Calculated properties

HSE gives Mn2CoZn (P4mm) (at 5 GPa) (remark: doubtful: it relaxed to a cell whose proportions differ from the given one's by over 8%; without LO-TO splitting) a top zone-centre optical mode of 261 1/cm.